a-InGaZnO4 cooled at a rate of 3 × 10¹² K/s, nearest metal to an H on metal at interstitial H (charge -1)
functional: LAK on r2SCAN geometries
remark: such values missed their lab check; a learned potential made the glass; some sites include a lasting rearrangement of the glass; most sites probably have a lower form
average magnitude of C_Q(⁷¹Ga) over 6 such Ga sites: 14.5 MHz
lowest gallium-71 quadrupolar coupling magnitude C_Q across 6 sites where the atom is gallium: 7.0 MHz
maximum absolute ⁷¹Ga quadrupolar coupling constant C_Q among 6 sites where that atom is Ga: 27.2 MHz
⁷¹Ga NMR C_Q magnitude spread (1σ, 6 sites where that atom is Ga): 7.8 MHz

amorphous Al2O3 with 7.2 OH per nm², reaction O-H* + Ru(EtCp)2 → O-Ru(EtCp)* + EtCpH (Ru(EtCp)2 = bis(ethylcyclopentadienyl)ruthenium) at a full inhibitor layer of ethanol (bound by EtOH + OH* → C2H5O* + H2O; 5.4 per nm²), 1.11 nm² cell
functional: optB88-vdW//r2SCAN+rVV10
remark: not checked against measurements; a higher saddle may lie on the way; from a constrained structure, not a true saddle; one patch of a glass that a learned potential made; the slab has a lower form
ETS relative to the separated reactants: 3.39 eV
surface reaction barrier starting from the adsorbed state: 4.39 eV
shift of the transition-state energy by the inhibitor, inhibited less uninhibited surface, each at its best site: 2.86 eV

methylated amorphous SiO2 (a model of SiOCH), with 2.8 Si-CH3 and 1.4 OH per nm², reaction C-H* + RuO4 → C-(RuO4·H)* at a full inhibitor layer of octylphosphonic acid (bound by OctPO3H2 + OH* → PC8H18O3* + H2O; 0.7 per nm²), 1.45 nm² cell
functional: HSE06-D3(BJ)//r2SCAN+rVV10
remark: not checked against measurements; an unconfirmed saddle; one patch of a glass that a learned potential made; the slab may have a lower form
ETS relative to the separated reactants: 0.65 eV
surface reaction barrier starting from the adsorbed state: 1.15 eV
shift of the transition-state energy by the inhibitor, inhibited less uninhibited surface, each at its best site: 0.05 eV

elemental silicon, complex of a substitutional Ga atom and a substitutional Zn atom, charge 0, spin 1/2, about Cs symmetry, nucleus: Zn with 3 Si at 2.32 to 2.40 Å, part of the defect, 2.39 Å from the atom with the most spin
functional: HSE
remark: probably depends on the cell's size
eQV_zz/h (⁶⁷Zn): 57.1 MHz
EFG asymmetry (Vxx − Vyy)/Vzz: 0.64
atomic spin population (Voronoi partitioning): 0.098 electrons
integrated s spin density inside the atomic PAW sphere: -0.003 electrons
site-projected net spin of p character (PAW sphere): 0.052 electrons
d-orbital spin population in the atom's PAW sphere: 0.007 electrons

one N atom replacing one O atom in amorphous In-Ga oxide (In:Ga atomic ratio 2:1), threefold O site in the pristine host, with Ga at 1.85 Å and In at 2.07 and 2.11 Å
functional: r²SCAN
remark: a learned potential made the glass; not checked against measurements, and a related check on crystals missed; the RPA puts such levels lower in energy; one site in one model; may include the glass's own relaxation
(+/-) CTL below the CBM: 0.66 eV

aqueous cleavage of the Si-O bond of Si(OSi(OH)3)2F-OSi(OH)3 (a cluster model of SiO2) by F⁻, associative attack at 1 molar etchant, with 3 more water molecules included explicitly
functional: ωB97M-V/C-PCM//B3LYP-D4
remark: this method missed its lab check; the change with temperature is unreliable
log10 of the reaction rate per bond in 1/s from the Eyring equation at 80 °C with 1 M etchant: 2.1

the gas-phase protolysis Ni(CH2CHCH2)Cp + CH3OH → Ni(CH3O)Cp + CH3CHCH2
functional: r2SCAN-D4//ωB97X-D3(BJ)
remark: the same calculation in ωB97M-V missed its lab check on transition metals' reaction enthalpies
ΔH of reaction at 298 K: 45.5 kJ mol⁻¹

Cd-substituted perovskite SrTiO3 (1 Cd on Sr sites per 4 formula units), stress-free, space group Amm2, pseudocubic axes a ≤ b ≤ c
functional: LDA
remark: not checked against measurements; functionals disagree on how polar it is; omits the quantum motion that keeps real SrTiO3 non-polar; includes local shifts around the defects
mean Ti polar displacement along the a axis: 0.000 angstrom
average polar displacement of Ti along b: 0.031 angstrom
avg. Ti polar shift ∥ c: 0.000 angstrom